formula & space group & case & theory & remark & ²⁹Si principal hyperfine coupling constant (smallest in magnitude) [MHz] & middle principal silicon-29 HFC value by magnitude [MHz] & ²⁹Si HF tensor principal value A$_{ii}$ (largest in magnitude) [MHz] \\
\hline
diamond cubic Si & Fd-3m & substitutional As atom neighboring a N interstitial defect, charge +1, spin 1/2, about C1 symmetry, nucleus: Si with 4 Si at 2.33 to 2.36 Å, 3.72 Å from the atom with the most spin, the lower in isotropic coupling's size of 2 such & HSE06 & this charge is never the stable one; the isotropic part lacks core polarization & -20.4 & -21.3 & -31.0 \\